Computed values

Task: estimate the r²SCAN result for indium titanium fluoride (In2TiF6) (C2/m, no. 12) (remark: doubtful: it relaxed to a cell whose proportions differ from the given one's by over 8%).
Answer: bulk modulus K 12 GPa

Q: What does PBEsol+SOC give for P substituting for O in Ba2SrSeO6 (Fm-3m) (1 in 24)?
A: The net spin magnetic moment per cell is 1 Bohr magnetons, the max. atomic spin moment ms is 0.286 Bohr magnetons and the largest orbital moment magnitude on any atom is 0.017 Bohr magnetons.

Q: What does PET-OMat-S (machine-learned potential) give for the (110) surface of PdAl2 (Fm-3m) (6.2 Å film)?
A: The surface energy is 1.14 J m⁻².

Task: estimate the r²SCAN result for ordered Ta0.25Nb0.75NO (C2, no. 5).
Answer: average bond length from Ta to its 5 closest atoms 2.000 angstrom and average bond length from Nb to its 5 closest atoms 1.997 angstrom

Task: estimate the GGA-PBEsol result for a neutral vacant As site (next to 6 Hf) in strontium hafnium arsenide (SrHf3As4) (P63/mmc, no. 194) (48-atom supercell, elemental reference states).
Answer: formation enthalpy 2.82 eV

Task: estimate the GGA-PBEsol result for a (100) film of calcium nickel germanide (Ca2Ni2Ge) (roughly 9 angstroms thick, using the ordered phase's crystallographic axes, outermost calcium atoms replaced by strontium) (remark: doubtful).
Answer: DOS within ~0.2 eV of EF 0.615 states/eV per atom

Task: estimate the HSE06 result for a (010) slab of Mg3LaY2Ir3 intermetallic (Amm2, no. 38) (t_film = 18.8 Å).
Answer: DOS within ~0.2 eV of EF 0.375 states/eV per atom

Task: estimate the r²SCAN result for a (11-20) slab of lanthanum gold zinc arsenide (LaAuZnAs2) (P3m1, no. 156) (t_film = 6.5 Å).
Answer: IP 4.17 eV

Q: What does vdW-DF-C09 give for a Zn-for-Bi substitution in tetragonal scheelite BiVO4 (I41/a, no. 88) (substitution level 1/4)?
A: The substitutional energy is 2.22 eV.

Task: estimate the r²SCAN+rVV10 result for the (100) surface of Sn2SbSe4 (Fdd2) (10.4 Å film).
Answer: DOS within ~0.2 eV of EF 0.242 states/eV per atom

Q: What does r²SCAN give for a (100) slab of PtZn3 intermetallic (Pmmn, no. 59) (t_film = 4.4 Å)?
A: The surface energy is 1.10 J m⁻².

Task: estimate the HSE06 result for the ordered CdS0.2Se0.2Te0.6(010) surface (Cm, no. 8) (t_film = 4.4 Å).
Answer: surface energy 0.20 J m⁻²

Task: estimate the HISS result for a (110) slab of sodium tantalum nitride (NaTaN2) (I-42d, no. 122) (t_film = 3.8 Å).
Answer: conduction band minimum below the vacuum level 2.50 eV

Q: What does r²SCAN+rVV10 give for P substituting for S (site 2 of 2) in Ag2In2S3Te (C2) (1 in 12) (remark: doubtful: it includes the strain energy of another functional's geometry)?
A: The substitutional energy is 1.72 eV.

Task: estimate the evGW0@r²SCAN result for a neutral vacant B site in nordenskiöldine (CaB2SnO6) (cell size N_atoms = 40) (remark: doubtful).
Answer: calculated largest spacing between adjacent energy levels near the Fermi level 3.145 eV

Task: estimate the vdW-DF2 result for barium gold antimonide (Ba2AuSb) (P4/mmm, no. 123).
Answer: DOS within ~0.4 eV of EF 0.398 states/eV per atom

Q: What does r²SCAN give for a neutral Ge-on-N antisite (site 2 of 2) in Zr8Ge2C3N3 (P-3m1) (48-atom cell)?
A: The DOS within ~0.4 eV of EF is 0.292 states/eV per atom.

Q: What does TM give for Au substituting for Al in B2 RuAl (Pm-3m) (1 in 16)?
A: The DOS within ~0.4 eV of EF is 0.795 states/eV per atom.

Task: estimate the GGA-PBEsol result for the (110) surface of MnFe2CoNi2 (P4mm) (3.5 Å film).
Answer: mean nearest-neighbour (NN) spacing 2.400 angstrom, z_max − z_min of the slab's atomic positions 2.082 angstrom and shortest interatomic distance d_min 2.352 angstrom

Task: estimate the r²SCAN+D3(BJ) result for Sr substituting for Y (site 2 of 2) in YPS (Pnma) (1 in 16) (remark: doubtful).
Answer: net spin magnetic moment per cell 0.001 Bohr magnetons and max. atomic spin moment ms 0.000 Bohr magnetons

Q: What does r²SCAN+rVV10 give for PtNi3Cu2Al4 intermetallic (P3m1, no. 156)?
A: The calculated VBM–CBM gap is 0.00 eV.

Q: What does r²SCAN+rVV10 give for strontium copper oxide (Sr2CuO3) (Immm, no. 71)?
A: The DOS within ~0.4 eV of EF is 0.122 states/eV per atom.

Q: What does GGA-PBEsol give for a (001) slab of vanadium aluminum oxide (VAlO3) (P21/m, no. 11) (t_film = 14.0 Å) (remark: not the ground state)?
A: The surface energy is 0.62 J m⁻².

Q: What does BEEF-vdW give for a (10-10) slab of yttrium zirconium nitride (YZr2N3) (P-3m1, no. 164) (t_film = 14.2 Å)?
A: The E_vac − EF is 4.08 eV.